DFT results

crystal	space group	method	calculated E$_{gap}$ [eV]
PdMo$_2$Hf$_3$	Cmmm	TM	0.00
GeSiC	Cm	HSE06	0.00